Simulation summary

Crystal; Space group; Case; Functional; Remark; Lowest zone-center optical phonon frequency (negative if imaginary) [1/cm]
HfTaGaC; P-3m1; -1% biaxial strain in the (11-20) plane; PET-MAD-S 1.6 (machine-learned potential); -; 60.88
Sc2Co2MnRuGe4; C222; -; PBEsol; not the ground state; 54.89